Simulation summary

Q: What does DFT (PBEsol) give for MgPb₃S₂Se₂ (space group R3m)?
A: The formation energy is -0.72 eV per atom.

Q: What does HSE06 hybrid DFT give for Ge2As2O (space group Cmc21) (remark: doubtful: two programs disagree under PBEsol)?
A: The formation energy is -0.38 eV per atom.

Q: What does r2SCAN meta-GGA give for Cu₂CrScO₄ (copper chromium scandium oxide) (space group C2/m)?
A: The formation energy is -2.15 eV per atom.

Task: estimate the rVV10 result for YGeTe₃ (space group P3̄1m).
Answer: formation energy -0.72 eV per atom

Task: estimate the DFT (PBEsol) result for In4Al3P6Sb (space group Cm).
Answer: formation energy -0.30 eV per atom

Q: What does PET-OMat-S (machine-learned potential) give for SnPb₃SeS₃ (space group Cm)?
A: The formation energy is -0.52 eV per atom.

Task: estimate the SevenNet-0 (machine-learned potential) result for AgGaO2 (space group I-42d).
Answer: formation energy -1.20 eV per atom

Q: What does PET-OMat-S (machine-learned potential) give for intermetallic WZn₂Ga (space group P4/mmm)?
A: The formation energy is 0.19 eV per atom.

Q: What does r2SCAN meta-GGA give for ReAlSi (rhenium aluminum silicide) (space group I4mm)?
A: The formation energy is -0.52 eV per atom.

Task: estimate the MS0 result for PtNbSe4 (space group P2/m) (remark: doubtful: it includes the strain energy of another functional's geometry).
Answer: formation energy -0.47 eV per atom

Q: What does optB88-vdW give for intermetallic Ti₄GaSn (space group P6̄m2)?
A: The formation energy is -0.32 eV per atom.

Q: What does DFT (PBEsol) give for Sr2AgO2Br (space group R-3m)?
A: The formation energy is -2.07 eV per atom.

Task: estimate the r2SCAN meta-GGA result for YIn₂Cu₃O₆ (yttrium indium copper oxide) (space group C2/m).
Answer: formation energy -1.73 eV per atom

Task: estimate the DFT (PBEsol) result for Al₂CdGeN₄ (space group I4̄2m).
Answer: formation energy -0.75 eV per atom

Q: What does r2SCAN meta-GGA give for intermetallic SrCaZn (space group P4/nmm)?
A: The formation energy is -0.10 eV per atom.

Task: estimate the PET-OMAD-S (machine-learned potential) result for Zn₂MgS₂Te (space group Imm2).
Answer: formation energy -0.80 eV per atom